amorphous Co–Fe–P alloy (38 at.% Co, 38 at.% Fe and 24 at.% P) | r²SCAN (remark: a learned potential made the glass) | density: 7.471 g/cm³ | mean coordination: 12.0 | mean bond length: 2.519 Å | formation energy: -0.164 eV/atom
amorphous Si61Al15Mg13B11 oxynitride with 46% N | r²SCAN (remark: a learned potential made the glass) | static dielectric constant: 7.31
amorphous zirconium hafnium silicon oxide (Zr0.62Hf0.2Si0.18O2) | r2SCAN with HSE06's shift (remark: a learned potential made the glass) | calculated Tauc gap: 5.23 eV | refractive index at 633 nm: 2.081
amorphous aluminum magnesium lanthanum oxide (Mg/(Al+Mg+La) = 0.19, La/(Al+Mg+La) = 0.06) | r²SCAN (remark: a learned potential made the glass) | static dielectric constant: 9.51
amorphous As27Ge19Te44.3Se9.7 | a learned potential | density: 5.019 g/cm³ | number density: 30.77 atoms/nm³ | mean coordination: 2.72
amorphous Fe–Ta–Si–P alloy (59 at.% Fe, 7 at.% Ta, 9 at.% Si and 25 at.% P) | r²SCAN (remark: a learned potential made the glass) | density: 7.580 g/cm³ | mean coordination: 11.3 | mean bond length: 2.559 Å | formation energy: -0.196 eV/atom
amorphous aluminum silicon titanium oxide (Si/(Al+Si+Ti) = 0.13, Ti/(Al+Si+Ti) = 0.13) | r2SCAN with HSE06's shift (remark: a learned potential made the glass) | calculated Tauc gap: 4.49 eV | refractive index at 633 nm: 1.731
amorphous Ge18Sn13Sb6Se63 | r2SCAN+rVV10 (remark: a learned potential made the glass) | density: 4.738 g/cm³ | Young's modulus: 19.6 GPa | mean coordination: 2.67 | mean bond length: 2.524 Å | formation energy: -0.251 eV/atom